HSE06 hybrid DFT run on Ge4S5O3 (P1) finished: cell volume per atom = 21 Å³ per atom
DFT-LDA run on Rb2I2BrCl (Cm) finished: cell volume per atom = 39 Å³ per atom
GFN1-xTB (tight binding) run on Ag2TeI4 (I4/m), under biaxial strain of -0.8% in the (100) plane finished: cell volume per atom = 35 Å³ per atom
HSE06 hybrid DFT run on BaSrLaRuO6 (R3) (remark: not the ground state) finished: cell volume per atom = 15 Å³ per atom